Crystal, Symmetry, Case, Theory, Remark, Result
isolated neutral V–Rb atom pair, -, "μ < 0 if Rb is δ−, lowest-energy electronic solution found", scalar-relativistic r2SCAN, -, dipole moment (0.6 Å apart) 2.64 D; dipole moment (0.7 Å apart) 1.66 D; dipole moment (0.8 Å apart) 1.04 D; dipole moment (0.9 Å apart) 0.61 D; dipole moment (1 Å apart) 0.48 D; dipole moment (1.1 Å apart) -0.21 D
(100) surface of Si0.5Ge0.5 in the 2×1 reconstruction with one H at each end of every dimer, -, "etch step (*Ge)(*Si)Si(OH)2 + H2O(g) → (*Si)Si(OH)3 + *GeH (H2O breaking the Si-Ge back bond; once the site has reacted with 1 H2O), at the Si that starts bonded to O at 1.64, O at 1.65, Si at 2.36 and Ge at 2.40 Å, whose 2.40 Å bond breaks, 1.22 nm² cell", HSE06-D3(BJ)//r2SCAN+rVV10 with a ωB97M-V cluster correction, not checked against measurements; one random arrangement of the alloy, adsorption energy before reaction (negative if bound) -0.46 eV; reaction energy (from the separated reactants to the product) -0.72 eV
Rh (rhodium), "Fm-3m, #225", "free-standing (100) slab, 0.95 nm thick,, 5 monolayers, 300 K, transport along [011]", PBEsol on rescaled r2SCAN geometries, not checked against measurements, ballistic conductance per width (Fermi level shifted by -0.2 eV) 23.3 G₀/nm; ballistic conductance per width (Fermi level shifted by -0.1 eV) 22.3 G₀/nm; ballistic conductance per width (Fermi level shifted by +0.1 eV) 23.6 G₀/nm; ballistic conductance per width (Fermi level shifted by +0.2 eV) 23.6 G₀/nm
anatase-phase TiO2 in which 1 Pb and 2 Ta replace Ti atoms in a cell of 8 formula units, -, "relaxed to zero stress, lowest-energy configuration sampled, SG P2", HSE06 on r2SCAN+rVV10 geometries, not checked against measurements, calculated band gap 2.8 eV